Calculated properties

At the r2SCAN+SOC level, Sb substituting for Si in Ti3C2Si [P63/mmc] (1 in 8) shows a density of states within about 0.4 eV of the Fermi energy of 0.305 states/eV per atom.
According to DFT-PBEsol, Cd incorporated on the Zn sublattice (site 1 of 3) in RhPd4Zn5 [P4/mmm] (1 in 20) has a density of states within about 0.4 eV of the Fermi energy of 0.288 states/eV per atom.
According to HISS, Zr2GaSb3 [P-4m2] has a density of states within about 0.4 eV of the Fermi energy of 0.262 states/eV per atom.
According to r2SCAN+rVV10, Li incorporated on the Ni sublattice (next to 12 Ni) in Ni3Fe [P4/mmm] (1 in 24) has a density of states within about 0.4 eV of the Fermi energy of 0.845 states/eV per atom, a spin polarization around the Fermi energy of -66.60 %, a net magnetic moment of the simulation cell (spin only) of 38.5 μ_B and a maximum spin magnetic moment on a single atom of 2.984 μ_B.
According to DFT-HSE06, a neutral In vacancy in Y3Pt2AgIn3 [P31m] (27-atom cell) has a density of states within about 0.4 eV of the Fermi energy of 0.444 states/eV per atom.
At the DFT-PBEsol level, a neutral Sn vacancy defect (site 1 of 3) in La2Ag3CuSn4 [P-4m2] (30-atom cell) shows a density of states within about 0.4 eV of the Fermi energy of 0.453 states/eV per atom.
According to DFT-PBEsol, neutral Zn on the Hf site in Hf2CuZn6 [P-3m1] (27-atom cell) has a density of states within about 0.4 eV of the Fermi energy of 0.524 states/eV per atom.
At the DFT-r2SCAN level, Ag incorporated on the Zn sublattice (site 2 of 3) in Ba2Au3Zn4Sn [C222] (1 in 12) shows a density of states within about 0.4 eV of the Fermi energy of 0.459 states/eV per atom.
At the DFT-PBEsol level, BiCo2F9 [P321] (remark: not the ground state) shows a density of states within about 0.4 eV of the Fermi energy of 0.636 states/eV per atom, a spin polarization around the Fermi energy of -62.11 % and a maximum spin magnetic moment on a single atom of 2.999 μ_B.
At the vdW-DF-cx level, MoNi2Si3 [Pmc21] shows a density of states within about 0.4 eV of the Fermi energy of 0.268 states/eV per atom.
According to SOGGA11, LaAu4AgGa2 [R-3m] (remark: doubtful) has a density of states within about 0.4 eV of the Fermi energy of 0.369 states/eV per atom.
At the DFT (LDA) level, a neutral Al vacancy defect in Co2AlGe [P4/mmm] (32-atom cell) shows a density of states within about 0.4 eV of the Fermi energy of 0.533 states/eV per atom.
At the HSE03 level, Y2SnC [R-3m] shows a density of states within about 0.4 eV of the Fermi energy of 0.247 states/eV per atom.
According to HISS, Cd incorporated on the Mg sublattice (next to 3 Ca, 1 Mg and 12 Zn) in CaMg3Zn8 [Cm] (1 in 9) has a density of states within about 0.4 eV of the Fermi energy of 0.251 states/eV per atom.
According to DFT-HSE06, Hf4O [Pm-3m] has a density of states within about 0.4 eV of the Fermi energy of 0.510 states/eV per atom.
According to vdW-DF-cx, Sr9LaPd4In2 [C2/m] (far pair) has a density of states within about 0.4 eV of the Fermi energy of 0.630 states/eV per atom.
At the DFT-PBEsol level, neutral Ti on the Co site (site 2 of 2) in TiCo4Al5 [P4/mmm] (40-atom cell) shows a density of states within about 0.4 eV of the Fermi energy of 0.628 states/eV per atom.
According to MS-B86bl, vanadium incorporated on the Pt sublattice in A15 Nb3Pt (1 in 8) has a density of states within about 0.4 eV of the Fermi energy of 0.971 states/eV per atom.
At the DFT (LDA) level, a neutral W interstitial in TaW3S7Se [Cm] (24-atom cell) (remark: doubtful: the average over energy may be far from the value at the Fermi level itself, and can even change the other way) shows a density of states within about 0.4 eV of the Fermi energy of 0.206 states/eV per atom.
At the DFT-r2SCAN level, the neutral N interstitial in IrAlO4 [I41md] (48-atom cell) shows a density of states within about 0.4 eV of the Fermi energy of 0.319 states/eV per atom.
According to DFT-r2SCAN, a neutral Cu vacancy (site 1 of 3) in PtPd4Cu3 [Pmma] (32-atom cell) has a density of states within about 0.4 eV of the Fermi energy of 0.919 states/eV per atom.
According to r2SCAN+SOC, Ga incorporated on the Ir sublattice in calcium iridate (CaIrO3) [Cmcm] (1 in 6) has a density of states within about 0.4 eV of the Fermi energy of 0.416 states/eV per atom.
According to DFT (LDA), VSn4S3Se7 [P3m1] has a density of states within about 0.4 eV of the Fermi energy of 0.309 states/eV per atom, a spin polarization around the Fermi energy of 55.90 % and a maximum spin magnetic moment on a single atom of 1.801 μ_B.
According to DFT-HSE06, a neutral W vacancy defect (next to 8 W) in NbW4Mo [P3m1] (36-atom cell) has a density of states within about 0.4 eV of the Fermi energy of 0.402 states/eV per atom.